First-principles data

Sc2CuAl3 intermetallic in R-3m, No. 166 by DFT-PBEsol => magnetic moment 0.00 μB/atom
silver lead phosphide Ag3PbP7 in P2_1/m, No. 11 by DFT-r2SCAN => magnetic moment 0.00 μB/atom
MgCdSe2 in P-4m2 by r2SCAN+rVV10 => magnetic moment 0.00 μB/atom
indium zirconium sulfide InZr4S8 in R-3m, No. 166 by DFT-r2SCAN => magnetic moment 0.00 μB/atom
In24Al7SbP32 in P-43m by r2SCANh => magnetic moment 0.00 μB/atom
Sm2TlTe in R-3m by r2SCAN+rVV10 (remark: 4f moments left out) => magnetic moment 0.00 μB/atom
lanthanum silver selenide La2AgSe in Cmcm, No. 63 by DFT-r2SCAN => magnetic moment 0.00 μB/atom
PrRhBr in P-3m1 by r2SCAN+rVV10 (remark: 4f moments left out) => magnetic moment 0.00 μB/atom
GdB2O5H in P2_1, No. 4 by DFT-r2SCAN => magnetic moment 0.00 μB/atom
CaMg4Sn2 in R-3m by DFT-r2SCAN => magnetic moment 0.00 μB/atom
calcium chromium fluoride Ca26CrF54 in Immm, No. 71 by DFT-r2SCAN (remark: the magnetic order is undecided) => magnetic moment 0.05 μB/atom
cobalt tin silicide Co3Sn2Si in P1, No. 1 by DFT-r2SCAN => magnetic moment 0.00 μB/atom
ZrGe2O6 in Pbcn, No. 60 by DFT (LDA) => magnetic moment 0.00 μB/atom
mercury indium telluride Hg2In2Te in R-3m, No. 166 by optB86b-vdW => magnetic moment 0.00 μB/atom
Zr10N8H in P-1, No. 2 by DFT-r2SCAN => magnetic moment 0.00 μB/atom
AlGa2AsTe3 in Cm, No. 8 by DFT-r2SCAN => magnetic moment 0.00 μB/atom